DFT results

| crystal | space group | theory | nitrogen K-edge XANES linear dichroic signal [Mb] | Bethe-Salpeter exciton binding energy Eb of the first N 1s absorption peak [eV] |
|---|---|---|---|---|
| N | R-3c | BSE on r2SCAN | 0.66 | 9.9 |
| PON | I212121 | BSE on r2SCAN | 5.42 | 1.8 |
| Zr2ON2 | C2/m | BSE on r2SCAN | 2.20 | -1.0 |
| monoclinic zirconium nitride fluoride (ZrNF) | P2₁/c | BSE on r2SCAN | 0.93 | 0.3 |
| rhombohedral C₃In₂N₆ | R3̄c | BSE on r2SCAN | 2.17 | -0.9 |
| MgGa2SnN4 | I-42m | BSE on r2SCAN | 0.50 | -2.7 |
| rhombohedral Ga₃NO₃ | R3̄m | BSE on r2SCAN | 1.52 | -2.5 |
| orthorhombic Hf₂N₄Zr | Cmcm | BSE on r2SCAN | 0.73 | -3.7 |